GaGeRbSe$_{3}$ (#63) | r2SCAN+rVV10 | m$_{e}$* (DOS): 0.53 m₀ | 300 K effective density of conduction-band states N$_{C}$: 9.7e+18 cm^-3 | energy difference between the first and second conduction bands: 0.11 eV | hole effective mass m$_{h}$*: 0.33 m₀ | m*$_{DOS}$,h: 0.64 m₀ | effective density of states in the valence band at 300 K: 1.3e+19 cm^-3
CoH$_{8}$Li$_{2}$Pr (#164) | r²SCAN | m$_{e}$* (DOS): 1.4 m₀ | 300 K effective density of conduction-band states N$_{C}$: 4.3e+19 cm^-3 | energy difference between the first and second conduction bands: 1.25 eV | hole effective mass m$_{h}$*: 0.33 m₀ | m*$_{DOS}$,h: 0.55 m₀ | effective density of states in the valence band at 300 K: 1e+19 cm^-3